Simulation summary

## bare Co(0001), surface Co atom (bonded to H and 9 Co, and to S of the adsorbate; 0.2 Å above the adsorbate-free surface's top heavy atom) beside reacted MeSH (split into CH3S (on Co) and H (on Co)), coverage 1.19 per nm²
r2SCAN+rVV10 results
remark: other products may be lower
d(Co–H): 1.74 Å
Co-Co bond length (min): 2.46 Å
d_max(Co–Co): 2.52 Å
Co–S bond length to the adsorbate: 2.22 Å